compound  symmetry  case  method  result
rubidium iridium oxide Rb3IrO6  P4/mnc  Ir-193 Mossbauer data  r2SCAN  Ir Mössbauer isomer shift with respect to iridium metal 3.03 mm/s
C10H8O4  P-1  -  r²SCAN+rVV10  density of states effective mass for electrons 8.2 m_0; NC (300 K) 5.8e+20 cm⁻³; energy separation to the next conduction band 0.17 eV; hole effective mass mp* 9.2 m_0; DOS effective mass m*_DOS (holes) 9.4 m_0; VB effective density of states at room temperature 7.2e+20 cm⁻³
NaCeS2  R-3m  -  r2SCAN  magnetic moment 0.2 μB per atom
Li3CuH4  Pmn21  -  r2SCAN  energy above the convex hull 3 meV/atom; cohesive energy per atom 2.59 eV per atom; theoretical density 2.03 g/cm3
CaPtGaAl2  I4mm  -  r2SCAN  Ca-site Vzz 1.96 ×10²¹ V/m²; calcium electric field gradient (EFG) asymmetry parameter 0.00; Ca quadrupolar coupling constant CQ (absolute value) 1.94 MHz; highest nuclear quadrupole resonance frequency of calcium 0.415 MHz; Ga-site Vzz -2.06 ×10²¹ V/m²; gallium electric field gradient (EFG) asymmetry parameter 0.00
intermetallic CaCoIn6  P4/mmm  -  r2SCAN  shortest Co–In distance 2.69 Å; In–In nearest-neighbor distance 2.79 Å; shortest Ca–In distance 3.43 Å
sodium gallium sulfide Na4Ga2S5  P21/c  -  r2SCAN  C46 1.7 GPa
NaSrAs  P-62m  -  r²SCAN+rVV10 shifted to the HSE06 gap  ordinary index no at 589 nm (E ⊥ c) 3.33; real part of the refractive index for E ∥ c at 589 nm 3.32
Sc5Ir4Sn  P4/mmm  -  r2SCAN  R at λ = 450 nm 40 %; R at λ = 550 nm 53 %; R at λ = 633 nm 62 %; R at λ = 650 nm 62 %
LaPt4Ge12  Im-3  -  r2SCAN  unscreened Drude ħω_p 3.57 eV; lowest plasmon energy 17.47 eV; total solar absorptance of an opaque surface 40 %; daylight transmission at 10 nm thickness 24 %; mean interband ε″ (800–2500 nm) 49
lanthanum indium telluride La3InTe2  Immm  -  r²SCAN+rVV10  average Bader charge of La 1.47 e; average Bader charge of In -1.62 e; average Bader charge of Te -1.40 e
intermetallic Ca2Al7  R-3m  -  r2SCAN  volume 20 Å³ per atom